Simulation summary

Within HSE06@PBE, the (100) face of Zr2SnSiO8 (I-4m2) (10.2 Å film) is found to have a calculated band gap of 4.30 eV.

Within HSE06@PBE, the (100) face of SiGeN2O (P21) (14.3 Å film) is found to have a calculated smallest direct gap of 4.835 eV.

Within HSE06@PBE, the (100) face of rutile MgF2 (P42/mnm) (9.4 Å film) is found to have a calculated smallest direct gap of 8.712 eV. In experiments on bulk MgF2 (P42/mnm), the band gap is 12.0 eV.

Within HSE, a slab cut parallel to the (001) plane of SnO2 (about 8 Å thick) is found to have a calculated band gap of 1.97 eV.

The (110) face of rock salt TaC (7.8 Å film) was studied in PET-OMAD-S (machine-learned potential), where its surface energy equals 3.48 J/m². In the lab, TaC (phase not stated) shows a mean surface energy of 1.29 J/m² (1373 K).

The (11-20) face of IrCuAl4 (R-3m) (4.1 Å film) was studied in GGA-PBE, where its mean distance to the nearest neighbour equals 2.460 Å, its distance between the film's outermost nuclei equals 2.092 Å and its shortest distance between two atoms equals 2.415 Å.

Within GGA-PBE, a neutral missing Ta atom (V_Ta) in sulvanite-type Cu3TaSe4 (32-atom cell, from the pure elements) is found to have a formation energy of 5.03 eV.

The (100) face of orthorhombic perovskite NaSbO3 (11.0 Å film) was studied in r²SCAN, where its electron affinity equals 5.04 eV.

The (11-20) face of Li2ClI (R-3m) (6.0 Å film) was studied in HSE, where its calculated smallest direct gap equals 4.460 eV.

In substituting for Sn in Hf2SnTe6 (P-3m1) (1 in 4) was studied in PBE+D3(BJ), where its lattice constant a equals 3.948 Å, its lattice constant c equals 19.73 Å, its mean distance from the doped site to its 6 nearest neighbours equals 2.924 Å and its change in volume per atom equals -0.346 %.

Neutral interstitial Al (Al_i) in Al2O3 (R3m) (35-atom cell) was studied in GGA-PBE, where its calculated widest gap near the Fermi level equals 1.516 eV and its calculated gap between filled and empty levels equals 0.678 eV. Experiment gives undoped Al2O3 (α, R-3c) a band gap of 8.8 eV (direct).

Within GGA-PBEsol, a Cl-on-C substitution (Cl_C) in Hf3CN2 (C2/m) (1 in 5) is found to have a substitution energy of 3.01 eV.

A Cd-on-Ga substitution (Cd_Ga) in GaAl3As2SbP (Pm) (1 in 4) was studied in MACE-MPA-0 (machine-learned potential), where its substitution energy equals 0.84 eV.

A neutral missing Si atom (V_Si) (next to 1 Ge and 3 Si) in SiGe (R3m) (under +2.4% of biaxial strain in the (0001) plane ({111} on the underlying cubic axes), 32-atom cell, Si-rich) was studied in LDA, where its formation energy equals 3.05 eV.

Within GGA-PBEsol, the (100) face of Ga3As2Sb (Imm2) (6.2 Å film) is found to have an electron affinity of 4.81 eV.

chalcopyrite ZnSnP2 (I-42d) was studied in MACE-MPA-0+D3(BJ) (machine-learned potential), where its highest zone-centre vibration of the computed cell equals 341.4 cm⁻¹.

A neutral P interstitial in InAlAsP (P3m1) (36-atom cell, from the pure elements) was studied in r²SCAN, where its formation energy equals 2.80 eV.

Within PET-MAD-S 1.6 (machine-learned potential), In4B2P3As3 (Cm) is found to have a volume of 21.3 Å³ per atom.

Within GGA-PBEsol, the (10-10) face of RhCo (R-3m) (6.1 Å film) (remark: doubtful: it includes the strain energy of another functional's geometry) is found to have a surface energy of 2.60 J/m².

Si2GeC (I212121) was studied in SCAN, where its energy of mixing from Si3Ge and GeC3 in the P-4m2 structure equals -67.62 meV/atom.

Within HSE06@PBE, the (11-20) face of AlBN2 (P3m1) (5.7 Å film) is found to have an ionization energy of 5.95 eV.

The (010) surface of TiGeO4 (Cmmm) (6.4 Å film) was studied in GGA-PBE, where its ionization energy equals 8.02 eV.

The (100) face of CoNiB2 (P21/m) (11.1 Å film) was studied in GGA-PBE, where its work function equals 4.90 eV.

Within GGA-PBEsol, Ga5AlP4As2 (P3m1) is found to have a lattice constant a of 3.885 Å and a lattice constant c of 19.24 Å.

α-MoSi2 (I4/mmm) was studied in r²SCAN, where its density of states within about 0.4 eV of the Fermi level equals 0.091 states/eV per atom.

Within GGA-PBEsol, the (110) face of MnIrB4 (Pmm2) (9.7 Å film) (remark: doubtful: it includes the strain energy of another functional's geometry) is found to have a surface energy of 2.26 J/m².

Within LDA, a 2D sheet of NbWTe4 (Cm) (1 layer) is found to have a formation energy of -0.12 eV per atom.

The (11-20) face of LiNbO3-type LiTaO3 (5.1 Å film) was studied in GGA-PBEsol, where its ionization energy equals 6.36 eV.

W3MoS4TeSe3 (Pm) was studied in LDA (remark: doubtful), where its electron effective mass equals 0.56 electron masses.

Within GGA-PBE, an Au-on-Ru substitution (Au_Ru) in RuCoNi (P3m1) (11.1% Au) is found to have a lattice constant a of 2.609 Å, a lattice constant c of 6.222 Å, a mean distance from the doped site to its 12 nearest neighbours of 2.646 Å and a change in volume per atom of 1.499 %.

Within vdW-DF, neutral interstitial H (H_i) in Li4Sr (P63/mmc) (30-atom cell) is found to have a density of states within about 0.4 eV of the Fermi level of 0.584 states/eV per atom.

CdZn2SeTe2 (P3m1) was studied in GGA-PBEsol (remark: without LO-TO splitting), where its highest zone-center phonon equals 216 cm⁻¹.